Simulation summary

compound, symmetry, system, method, result
BaSrZr2O6, "Amm2, no. 38", -, DFT (PBEsol), d_max from O to its first coordination shell 2.107 angstrom
HfNbO4, Pmmn, +1.5% biaxial strain in the (001) plane, DFT (PBE), d_max from O to its first coordination shell 2.080 angstrom; strain perpendicular to the (001) plane -0.762 %
MnNi3O4, P2/m, +2% biaxial strain in the (001) plane, DFT (PBEsol), d_max from O to its first coordination shell 2.155 angstrom; strain perpendicular to the (001) plane -1.692 %
titanium dioxide (TiO2), "Pnma, no. 62", +1.5% biaxial strain parallel to (010), DFT (PBEsol), d_max from O to its first coordination shell 2.013 angstrom; strain perpendicular to the (010) plane -1.206 %